Computed values

## YScZn2Sn2 (P63/mmc, hexagonal)
DFT (r2SCAN) results
computed Eg (with SOC): 0.00 eV